Computed values

θ-Al$_2$O$_3$ in C2/m, N$_{O}$-Mg$_{Al}$ complex, ground-state structure at each charge state q
functional: DD-r2SCAN
remark: the supercell may bias an open shell's anisotropy; not checked against measurements
lowest principal value of the elastic dipole (positive if it expands the crystal) (charge +1, Fermi level at the valence band top): 1.5 eV
middle principal value of the elastic dipole (positive if it expands the crystal) (charge +1, Fermi level at the valence band top): 16.7 eV
highest principal value of the elastic dipole (positive if it expands the crystal) (charge +1, Fermi level at the valence band top): 18.1 eV

4H-SiC, Ga$_{Si}$-C$_{Si}$ complex, ground-state structure at each charge state q
functional: DFT-r2SCAN
remark: not checked against measurements
lowest principal value of the elastic dipole (positive if it expands the crystal) (charge 0): -13.5 eV
middle principal value of the elastic dipole (positive if it expands the crystal) (charge 0): -5.6 eV
highest principal value of the elastic dipole (positive if it expands the crystal) (charge 0): -5.3 eV

AlAs, Si$_{Al}$-Si$_{Al}$ complex, ground-state structure at each charge state q
functional: DD-r2SCAN
remark: the pair may not be bound; not checked against measurements
lowest principal value of the elastic dipole (positive if it expands the crystal) (charge +2, Fermi level at the valence band top): -3.9 eV
middle principal value of the elastic dipole (positive if it expands the crystal) (charge +2, Fermi level at the valence band top): -3.7 eV
highest principal value of the elastic dipole (positive if it expands the crystal) (charge +2, Fermi level at the valence band top): -3.5 eV

HfZrO$_4$ in Pc, Y$_{Hf}$-La$_{Hf}$ complex, ordered alloy, ground-state structure in each charge state
functional: DFT-r2SCAN
remark: not checked against measurements
lowest principal value of the elastic dipole (positive if it expands the crystal) (charge 0): 23.8 eV
middle principal value of the elastic dipole (positive if it expands the crystal) (charge 0): 27.1 eV
highest principal value of the elastic dipole (positive if it expands the crystal) (charge 0): 31.4 eV

rutile GeO$_2$, point defect Ti$_{i}$, in the energetically most favorable arrangement on its migration route
functional: DFT-HSE06
remark: not checked against measurements
lowest principal value of the elastic dipole (positive if it expands the crystal) (charge +2, Fermi level at the valence band top): 33.1 eV
middle principal value of the elastic dipole (positive if it expands the crystal) (charge +2, Fermi level at the valence band top): 46.1 eV
highest principal value of the elastic dipole (positive if it expands the crystal) (charge +2, Fermi level at the valence band top): 47.0 eV

AlN, Zr$_{Al}$-C$_{N}$ complex, ground-state structure at each charge state q
functional: DFT-r2SCAN
remark: not checked against measurements
lowest principal value of the elastic dipole (positive if it expands the crystal) (charge 0): 9.4 eV
middle principal value of the elastic dipole (positive if it expands the crystal) (charge 0): 19.1 eV
highest principal value of the elastic dipole (positive if it expands the crystal) (charge 0): 19.1 eV

zincblende BN, C$_{N}$-C$_{N}$ complex, ground-state structure at each charge state q
functional: DFT-HSE06
remark: not checked against measurements
lowest principal value of the elastic dipole (positive if it expands the crystal) (charge -1, Fermi level at the valence band top): 2.0 eV
middle principal value of the elastic dipole (positive if it expands the crystal) (charge -1, Fermi level at the valence band top): 12.4 eV
highest principal value of the elastic dipole (positive if it expands the crystal) (charge -1, Fermi level at the valence band top): 15.1 eV

HfSiO$_4$ in I4$_1$/amd, Si$_{Hf}$-La$_{Hf}$ complex, ground-state structure at each charge state q
functional: DD-r2SCAN
remark: the pair may not be bound; not checked against measurements
lowest principal value of the elastic dipole (positive if it expands the crystal) (charge -3, Fermi level at the valence band top): 40.6 eV
middle principal value of the elastic dipole (positive if it expands the crystal) (charge -3, Fermi level at the valence band top): 45.5 eV
highest principal value of the elastic dipole (positive if it expands the crystal) (charge -3, Fermi level at the valence band top): 49.9 eV

monoclinic Ga$_2$O$_3$, S$_{O}$-N$_{O}$ complex, ground-state structure at each charge state q
functional: DFT-r2SCAN
remark: not checked against measurements
lowest principal value of the elastic dipole (positive if it expands the crystal) (charge -1, Fermi level at the valence band top): 14.6 eV
middle principal value of the elastic dipole (positive if it expands the crystal) (charge -1, Fermi level at the valence band top): 15.4 eV
highest principal value of the elastic dipole (positive if it expands the crystal) (charge -1, Fermi level at the valence band top): 20.6 eV

GaN, Zn$_{Ga}$-Mg$_{Ga}$ complex, ground-state structure at each charge state q
functional: DFT-HSE06
remark: the pair may not be bound; not checked against measurements
lowest principal value of the elastic dipole (positive if it expands the crystal) (charge -2, Fermi level at the valence band top): 5.8 eV
middle principal value of the elastic dipole (positive if it expands the crystal) (charge -2, Fermi level at the valence band top): 6.0 eV
highest principal value of the elastic dipole (positive if it expands the crystal) (charge -2, Fermi level at the valence band top): 9.2 eV

fluorite CaF$_2$, V$_{Ca}$-Ti$_{Ca}$ complex, in the energetically most favorable arrangement on its migration route
functional: DFT-r2SCAN
remark: a rival form or path lies close; not checked against measurements
lowest principal value of the elastic dipole (positive if it expands the crystal) (charge 0): 0.8 eV
middle principal value of the elastic dipole (positive if it expands the crystal) (charge 0): 2.8 eV
highest principal value of the elastic dipole (positive if it expands the crystal) (charge 0): 6.6 eV

ZrSiO$_4$ in I4$_1$/amd, V$_{O}$-C$_{O}$ complex, in the energetically most favorable arrangement on its migration route
functional: DFT-HSE06
remark: not checked against measurements
lowest principal value of the elastic dipole (positive if it expands the crystal) (charge -2, Fermi level at the valence band top): 6.9 eV
middle principal value of the elastic dipole (positive if it expands the crystal) (charge -2, Fermi level at the valence band top): 8.1 eV
highest principal value of the elastic dipole (positive if it expands the crystal) (charge -2, Fermi level at the valence band top): 9.3 eV